WC predicts that orthorhombic AgGaO4Zn2 (Aem2) (remark: doubtful: it includes the strain energy of another functional's geometry) has a formation energy of -1.2 eV/atom.